{"compound": "film of Ag(111) on fluorite-type PbF2(110)", "method": "r2SCAN+rVV10", "spacing [Å]": 2.79}